When orthorhombic SrAgIn3 (Cmcm, orthorhombic) is calculated with r2SCAN meta-GGA, the volume per atom is 26.7 Å³ per atom. We ran r2SCAN + SOC on monoclinic Ba2Cu2Se2S (C2/m, monoclinic) and found that its SOC-induced split-off energy of the valence band is 0.13 eV, its spin-orbit-induced spin splitting in the valence band is 0.00 meV, its k-linear spin-splitting coefficient of the valence band is 0.00 eV Å, its conduction-band spin splitting Δc is 0.00 meV and its conduction-band spin-splitting coefficient α is 0.00 eV Å. We ran r2SCAN+rVV10 on triclinic C15H12ClNO5 (P-1, triclinic) and found that its m*_DOS (electrons) is 5.4 m0, its CB effective density of states at 300 K is 3.1e+20 cm⁻³, its energy difference between the first and second conduction bands is 0.05 eV, its hole effective mass mp* is 11 m0, its density of states effective mass of holes is 13 m0 and its valence band effective density of states Nv at 300 K is 1.2e+21 cm⁻³. When RbPu(AsO4)2 (P-1) is calculated with r2SCAN meta-GGA, the hole effective mass mh* at 2° from [010] is 6.2 m0. We ran r2SCAN+rVV10 on monoclinic Rb2K3US6 (C2/m, monoclinic) and found that its DOS at EF with SOC is 0.64 per eV per atom. When monoclinic Li2TlBi3S6 (C2/m, monoclinic) is calculated with r2SCAN meta-GGA, the energy above hull (E_hull) is 25 meV atom⁻¹, the crystal binding energy relative to isolated atoms is 3.19 eV per atom, the density ρ is 5.91 g/cm3 and the formation energy per atom including spin-orbit coupling is -0.613 eV per atom. We ran r2SCAN meta-GGA on Sc4NiPt3 (Pmmm) and found that its nearest-neighbour Sc–Ni distance is 2.76 Å and its nearest-neighbour Sc–Pt distance is 2.80 Å. When Ba3La7Cr7Ti3O30 (P1) is calculated with r2SCAN+U, the occupation n_5p per Ba atom is 5.9, the VBM-referenced center of mass of the occupied Ba 5p partial DOS is -11.05 eV, the occupation n_5d per La atom is 1.1, the VBM-referenced center of mass of the occupied La 5d partial DOS is -3.47 eV, the occupation n_4f per La atom is 0.2 and the VBM-referenced center of mass of the occupied La 4f partial DOS is -2.50 eV. We ran HSE06 hybrid DFT on C13H13N (P21) and found that its calculated band gap is 4.05 eV. When rhombohedral ZnIrF6 (R-3, rhombohedral) is calculated with r2SCAN meta-GGA, the m* of holes parallel to the (001) plane is 8.2 m0 and the m*h,∥c is 16 m0. When monoclinic BeMnPaO5 (C2/c, monoclinic) is calculated with r2SCAN+U, the energy separation between the spin-up and spin-down valence band maxima is 0.19 eV and the opposite-spin conduction band edge above the CBM is 0.71 eV. When Rb2RhCl6 (Fm-3m) is calculated with r2SCAN+rVV10, the volume per atom is 25.7 Å³ per atom.